Calculated properties

We ran r2SCAN ΔSCF on Mg on Si's site next to Si on N's site in β-Si3N4 (P63/m) (charge -1, on the N site with 3 Si at 1.73 Å, atom: N with 2 Si at 1.63 to 1.64 Å and 1 Mg at 1.94 Å, 1.9 Å from the defect) (remark: such values missed their lab check) and found that its core-level N 1s binding-energy shift (relative to the same site in the perfect crystal) is -2.39 eV, its core-level N 1s binding-energy shift (relative to the mean over N's sites in the perfect crystal) is -2.29 eV, its initial-state part of the N 1s shift (relative to the same site in the perfect crystal) is -2.22 eV and its final-state (screening) part of the N 1s shift (relative to the same site in the perfect crystal) is -0.17 eV. We ran RPBE ΔSCF on r2SCAN+rVV10 geometries on an N atom (bonded to 2 C and Sn; N-C 1.45 Å, N-Sn 2.07 Å) of intact adsorbed Sn(NMe2)4 on bare cubic TaN(100), distorted (coverage 0.65 per nm²) (remark: not checked against measurements; the thin slab distorts; the surface is metastable, as it has a lower form; the slab is probably too thin, so it may be 0.4 eV off; at best metastable, as a reacted form is lower; the hole is probably overscreened in this small cell; a charge-transfer final state, so the main line may lie higher) and found that its core-level N 1s binding-energy shift (relative to N bonded to 2 C and Sn in gaseous Sn(NMe2)4, after adding the adsorbate-free surface's work function) is -1.36 eV. We ran r2SCAN ΔSCF on r2SCAN+rVV10 geometries on an N atom (bonded to 2 C and Hf; one of 2 alike) of intact adsorbed Hf(NMe2)4 on monoclinic HfO<sub>2</sub> with a fluorinated (001) face carrying bridging fluorine at an areal density of 7.6 nm⁻² (coverage 0.95 per nm²) (remark: not checked against measurements; one of several forms of this termination; the surface is metastable, as it has a lower form) and found that its core-level N 1s binding-energy shift (relative to N bonded to 2 C and Hf in gaseous Hf(NMe2)4) is 0.33 eV, its initial-state part of the N 1s shift (relative to N bonded to 2 C and Hf in gaseous Hf(NMe2)4) is 1.21 eV and its final-state (screening) part of the N 1s shift (relative to N bonded to 2 C and Hf in gaseous Hf(NMe2)4) is -0.88 eV. When an N atom (in C12H29HfN3; bonded to 2 C and Hf; N-C 1.46 Å, N-Hf 2.02 Å; one of 2 alike) of the adsorbed product of the step O-Hf(NEt2)3* + H → O-Hf(NEt2)2(NEtCHMe)* + H2 (earlier: Hf(NEt2)4 binds at O-H and loses NEt2 as HNEt2) on α-cristobalite SiO<sub>2</sub>(101) surface with 4.9 single silanol groups per nm² (coverage 0.61 per nm²) is calculated with PBEsol ΔSCF on r2SCAN+rVV10 geometries (remark: not checked against measurements; the product may have lower forms), the core-level N 1s binding-energy shift (relative to N bonded to 2 C and Hf in gaseous Hf(NEt2)4) is 0.10 eV. We ran HSE06 ΔSCF on r2SCAN geometries on the vacancy–Ca complex (V<sub>N</sub>–Ca<sub>Ga</sub>) in wurtzite GaN (P6<sub>3</sub>mc) (charge +2, atom: N with 3 Ga at 1.90 Å and 1 Ca at 2.22 Å, 2.2 Å from the defect) (remark: such values missed their lab check) and found that its core-level N 1s binding-energy shift (relative to the perfect crystal) is -0.25 eV. When an N atom (bonded to 1 H at 1.01 Å and 2 Si at 1.68 to 1.72 Å; 1.5 Å from the defect's centre; 4.8 Å into the amorphous Si3N4 from the interface at the Ga face (0001) of GaN) at an N vacancy (charge +3; 3.7 Å into the amorphous Si3N4 from the interface at the Ga face (0001) of GaN) in a stack of GaN with Si<sub>3</sub>N<sub>4</sub> films on its polar faces is calculated with HSE06 ΔSCF (remark: atoms' shifts narrowly missed their lab check; one small model of the interface; includes a wider rearrangement of the stack; a bond of the stack has broken; a lower structure may be missing), the core-level N 1s binding-energy shift (relative to the same atom without the defect) is 1.71 eV. We ran HSE06 ΔSCF on r2SCAN+rVV10 geometries on an N atom (bonded to 2 C and Hf) of adsorbed HfCp(NMe2)3 (with a ligand detached from its metal) on bare (10-10) face of AlN (coverage 0.59 per nm²) (remark: its lab check passed, but had no case like this; partly dissociated, with a bond stretched by over 18%; at best metastable, as a reacted form is lower) and found that its core-level N 1s binding-energy shift (relative to the substrate's own line) is 1.96 eV. We ran HSE06 ΔSCF on r2SCAN geometries on the N–Be complex (N<sub>C</sub>–Be<sub>Si</sub>) in 4H-SiC (4H polytype, charge -1, on the Si site with 4 C at 1.89 to 1.90 Å and the C site with 4 Si at 1.88 to 1.90 Å, atom: N with 3 Si at 1.82 Å and 1 Be at 2.09 Å, part of the defect) (remark: such values missed their lab check) and found that its core-level N 1s binding-energy shift (relative to N on C's site at charge +1) is -1.71 eV. We ran r2SCAN ΔSCF on HSE06 geometries on an N atom (bonded to 2 Si at 1.72 Å and 1 Ga at 1.90 Å; 2.8 Å from the defect's centre; 1.2 Å into the amorphous Si3N4 from the interface at the metal face (0001) of Al0.25Ga0.75N) at an N dangling bond (backed by two Si and one Ga) (charge 0; spin moment 1 μB; 1.3 Å into the amorphous Si3N4 from the interface at the metal face (0001) of Al0.25Ga0.75N) in a stack of Al<sub>0.25</sub>Ga<sub>0.75</sub>N with Si<sub>3</sub>N<sub>4</sub> films on its polar faces (remark: atoms' shifts narrowly missed their lab check; one small model of the interface; the mean of any spin-split line; the carrier is trapped on other atoms nearby) and found that its core-level N 1s binding-energy shift (relative to the same atom without the defect) is -0.04 eV. When a Be-for-B substitution in cubic BN (charge -1, atom: N with 3 B at 1.52 Å and 1 Be at 1.65 Å, 1.6 Å from the defect) is calculated with HSE06 ΔSCF on r2SCAN geometries (remark: such values missed their lab check), the core-level N 1s binding-energy shift (relative to the perfect crystal) is -1.68 eV. When an N atom (bonded to 2 Si at 1.66 to 1.70 Å and 1 As at 2.04 Å; bonded to the added As; 1.8 Å into the amorphous Si3N4 from the interface) at a Si dangling bond (backed by two N and one O) with As in place of the Si (charge 0; 0.4 Å into the amorphous Si3N4 from the interface) in a stack of SiO<sub>2</sub> on the Si<sub>3</sub>N<sub>4</sub> substrate is calculated with PBEsol ΔSCF on HSE06 geometries (remark: atoms' shifts narrowly missed their lab check; one small model of the interface), the core-level N 1s binding-energy shift (relative to the same atom without the defect) is -0.31 eV, the initial-state part of the N 1s shift (relative to the same atom without the defect) is 0.06 eV and the final-state (screening) part of the N 1s shift (relative to the same atom without the defect) is -0.37 eV. When an N atom (in C6H18HfN3; bonded to 2 C and Hf, and to Pt of the surface) of the adsorbed product of the step Hf(NMe2)4 → Hf(NMe2)3* + NMe2* on Pt(111) (clean surface) (coverage 0.94 per nm²) is calculated with r2SCAN ΔSCF on r2SCAN+rVV10 geometries (remark: not checked against measurements; the program warned about the relaxation's electronic state; the product may have lower forms), the core-level N 1s binding-energy shift (relative to N bonded to 2 C and Hf in gaseous Hf(NMe2)4, after adding the adsorbate-free surface's work function) is 1.14 eV, the initial-state part of the N 1s shift (relative to N bonded to 2 C and Hf in gaseous Hf(NMe2)4, after adding the adsorbate-free surface's work function) is 3.77 eV and the final-state (screening) part of the N 1s shift (relative to N bonded to 2 C and Hf in gaseous Hf(NMe2)4, after adding the adsorbate-free surface's work function) is -2.63 eV.